Calculated properties

1. bare Ir(111) surface, N atom (in C2H6N; bonded to 2 C, and to Ir of the surface) of reacted ZrCp(NMe2)3 (split into C9H17N2Zr (on Ir) and C2H6N (on Ir)), adsorbed at an areal density of 0.98/nm²: RPBE ΔSCF on r2SCAN+rVV10 geometries (remark: not checked against measurements; other products may be lower) ΔEB(N 1s) relative to N bound to 2 C and Zr in CpZr(NMe2)3 vapor, vacuum-referenced by adding the adsorbate-free surface's work function 0.41 eV
2. pristine Ru(0001), pentakis(dimethylamido)tantalum adsorbed on a full inhibitor layer of bis(dimethylamino)dimethylsilane (bound by SiMe2(NMe2)2 → SiC6H17N2* + ½ H2; 1.9 per nm²), less one molecule per cell,, 1.57 nm² slab cell, gas phase at 10 Pa: transition-state theory on rev-vdW-DF2//r2SCAN+rVV10 (remark: not checked against measurements; with estimated vibrations) log10(θ) at adsorption-desorption equilibrium for the intact molecule, 250 °C, reactions ignored -6.7
3. 3C-SiC in F-43m, Mo on Si's site, in its lowest form at each charge: r2SCAN (remark: not checked against measurements) (2+/+) thermodynamic transition level above the valence band edge 0.37 eV, pressure dependence of the (+2/+1) level above EV, d(ET − EV)/dP 5 meV/GPa, d(EC − ET)/dp, +2/+1 level -8 meV/GPa
4. reaction Mo(CH2CHCH)Cp(CO)2* → MoCp(CO)2* + CH2CHCH* on Mo(110): r2SCAN+rVV10//rev-vdW-DF2 (remark: this method puts whole depositions too far uphill) reaction energy for separately adsorbed reactants and products -0.70 eV
5. clean copper (100) surface, ordered monolayer of the phosphonic acid C8H19O3P (R-PO(OH)2 → RPO3* + H2, R = octyl), 5.26 molecules/nm², 2 per cell: optB88-vdW on rev-vdW-DF2 geometries (remark: this kind of calculation missed its lab check; such changes were mostly too negative; noisy by about 0.05 eV) change in work function after coating (Δφ) 0.40 eV
6. gaseous SOF3⁻, singlet, anion of: trifluorooxosulfur: ωB97X-D3(BJ) Hirshfeld partial charge on sulfur 0.32 e, Hirshfeld partial charge on oxygen -0.39 e, lowest F Hirshfeld atomic charge -0.37 e, most positive F net atomic charge by Hirshfeld partitioning -0.18 e
7. P21/c monoclinic phase of HfO2 with Ce dopants occupying 6.25% of cation sites, lattice-matched to the polar phase's (111) plane under +1% biaxial strain, own minimum-energy orientation, cation disorder from a single Hf30Ce2O64 SQS: r2SCAN+rVV10 (remark: not checked against measurements; the monoclinic phase is strongly distorted) min(apc, bpc, cpc) 5.078 angstrom, bpc (apc ≤ bpc ≤ cpc) 5.196 angstrom, pseudocubic long-axis length 5.434 angstrom
8. gas-phase reaction HMe-amd → CH3NC(CH3)NCH2 + H2, HMe-amd: N,N'-dimethylacetamidine: optB88-vdW//PBE0-D3(BJ) (remark: not checked against measurements) ΔH_298K of reaction 118.1 kJ/mol
9. amorphous Si3N4 with 4.3 NH2 and 4.3 NH per nm², reaction [C11H19O2]* + Ru(tmm)(CO)3 → [C11H19O2]Ru(tmm)(CO)2* + CO (Ru(tmm)(CO)3 = tricarbonyl(trimethylenemethane)ruthenium) at a full inhibitor layer of 2,2,6,6-tetramethyl-3,5-heptanedione (enol) (bound by Hthd + NH2* → C11H19O2* + NH3; 1.7 per nm²), less one molecule per cell,, 1.16 nm² cell: HSE06-D3(BJ)//r2SCAN+rVV10 (remark: not checked against measurements; its edge-sharing tetrahedra may be unusually reactive; one patch of a glass that a learned potential made; the reference layer relaxed to a lower form; the slab has a lower form) ΔE, separated reactants → adsorbed products 1.19 eV, reaction energy to the fully separated products, referenced to the separated reactants 1.21 eV
10. gas-phase reaction In(OMe) → In + OMe: PBE0-D3(BJ) length of the In-O bond to the dissociating ligand before dissociation 2.004 angstrom, Wiberg-Mayer bond order to the leaving group (total) 0.88, inverse compliance constant of the breaking bond 215 N/m, Σq_Bader over the atoms of the leaving ligand, reactant state -0.71 e, De to unrelaxed fragments 344 kJ/mol
11. amorphous HfO2 with a surface OH density of 6.7 nm⁻², F atom (bonded to Xe; accepting an H bond from O) of intact adsorbed XeF2, adsorbed at an areal density of 0.84/nm²: HSE06 ΔSCF on r2SCAN+rVV10 geometries (remark: its lab check passed, but had no case like this; one small patch, and a learned potential made the glass; at best metastable, as a reacted form is lower; less sure, as electrons probably drifted into a level that the hole pulls down) BE(F 1s) relative to E_vac of the surface prior to adsorption (single-line experimental calibration) 690.14 eV
12. gas-phase ligand-exchange TS for GaF3 + Si2H6 → GaHF2 + SiH3SiH2F, singlet pathway: ωB97X-D3(BJ) modulus of the imaginary frequency ω‡ 252 1/cm, Ga···Si separation in the additional bonding contact between the reactants 2.76 angstrom, bond order (Mayer) of the additional Ga···Si bonding interaction between the reactants 0.19, Hirshfeld fragment charge (first reactant) -0.12 e
13. interstitial hydrogen in amorphous indium gallium zinc oxide (In:Ga:Zn = 5:1:6), number of atoms: 162, sample index: 6: HISS (remark: a learned potential made the glass; not checked against measurements) (+1/-1) transition level below the conduction band minimum (most stable site for each charge state, hydride only for charge -1) -0.58 eV, EC − ε(+1/-1) with each charge state at its lowest-energy site -0.47 eV
14. parallel bilayer of GaS on H-MoTe2 in AbA CaaC stacking, sites labeled bottom to top, uppercase for anions and lowercase for cations, strained to the same lattice parameter: rev-vdW-DF2 (remark: not checked against measurements; sensitive to the choice of valence shells) energy relative to AbA BccB stacking 12.89 meV per unit cell, interlayer distance between facing atomic planes 3.350 angstrom
15. rutile NbO2 in P42/mnm, r2SCAN structure: HSE06 (remark: the lattice has imaginary phonons at 295 K in one or more functionals) areal ballistic conductance for transport normal to the (001) plane 0.799 ×10¹⁵ S/m², areal ballistic conductance for transport normal to the (100) plane 0.277 ×10¹⁵ S/m², areal ballistic conductance for transport normal to the (110) plane 0.277 ×10¹⁵ S/m², areal ballistic conductance for transport normal to the (101) plane 0.726 ×10¹⁵ S/m², areal ballistic conductance for transport normal to the (111) plane 0.679 ×10¹⁵ S/m²
16. monoclinic ZrO2 in P21/c, In on Zr's site, charge -1, no free-carrier scattering, 1e20 defects/cm³, averaged over directions: r2SCAN + T-matrix and Boltzmann transport (remark: this method missed its lab check on dopants that give free carriers; the defect's scattering is probably a little low; the host's anharmonic force constants fit less well than usual) lattice thermal conductivity at room temperature with defect scattering from force-constant changes only 10.3 W/m·K
17. zinc blende AlAs in F-43m, Ti_i: DD-RSH-CAM (remark: a lower state may be missing; this method missed its lab check on levels) 300 K emission peak width (FWHM) for capture of a CBM electron by the +2 charge state 0.24 eV
18. amorphous-phase Al2O3 with a clean, unfunctionalized surface, etch step HBr(g) → Br (on 1 Al) + H (on 1 O) (HBr splitting its H-Br bond, starting over Al and O), 1.11 nm² supercell: r2SCAN+rVV10 (remark: not checked against measurements; no saddle was found; one patch of a glass that a learned potential made; the barrier from the intact adsorbed state is unknown) activation energy relative to the start of the reaction path 0.00 eV
19. the gas-phase dissociative ionization e⁻ + SeBr4 → SeBr3 + Br⁺ + 2 e⁻: CCSD(T)//ωB97X-D3(BJ) (remark: not checked against measurements) thermochemical threshold Eth(0 K) 12.88 eV
20. freestanding Hf0.5Zr0.5O2 membrane with (-101) faces and 16 cation layers, derived from the monoclinic P21/c polymorph, Hf and Zr alternating from plane to plane, clean and uncapped: r2SCAN+rVV10 (remark: not checked against measurements; the k-mesh can miss a band edge) mean IE of the two faces 6.89 eV, electron affinity E_vac − EC (avg. of both sides) 2.59 eV, calculated VBM–CBM gap (counting any surface states) 4.30 eV
21. ZrB2 in P6/mmm, zirconium vacancy hopping, self-diffusion, element-rich limits from the pure elements or the onset of spontaneous vacancy formation, other compounds neglected: PBEsol on r2SCAN geometries (remark: the same calculation in r2SCAN missed its lab check; may not be converged with the cell's size; diffusion in real samples may be far faster) diffusion activation energy at the equilibrium vacancy concentration under Zr-rich conditions 11.96 eV, diffusion activation energy at the equilibrium vacancy concentration under B-rich conditions 8.71 eV
22. amorphous ternary oxide containing gallium and zinc in a mole ratio of 1 to 1, Zn atom (neighbours O at 1.97, 1.98 and 2.06 Å; H at 1.65 Å; nearest metal Ga at 2.93 Å; 1.65 Å from the defect) at interstitial H (charge -1; as H on metal; nearest metals Zn at 1.7 Å, Zn at 1.9 Å, Ga at 2.4 Å, Ga at 3.2 Å and Zn at 3.3 Å): r2SCAN ΔSCF (remark: not checked against measurements; a learned potential made the glass; usually not the lowest form at this charge; without the cell's charged background, about 0.2 eV higher per unit of positive charge) Zn 2p core-level shift (CLS) from the mean Zn binding energy in the pristine film 0.09 eV
23. InGaZnO4 in P2/m, Al on Ga's site next to N on O's site, with its cations ordered, in its lowest form at each charge: DD-r2SCAN (remark: the pair may not be bound; the supercell may bias an open shell's anisotropy; not checked against measurements) slope of the defect formation energy versus biaxial strain in the (001) plane (tensile positive) for charge state 0 15 meV/%, strain coefficient of the formation energy for uniaxial stress along [100], tension positive, charge state q = 0 9 meV/%
24. gas-phase reaction BH2(CF3) → BH(CF3) + H: PBE0-D3(BJ) (remark: not checked against measurements) ΔH_diss(298 K) of the bond 430.6 kJ/mol, ΔrS(298 K, 1 bar) 119 J/(mol K)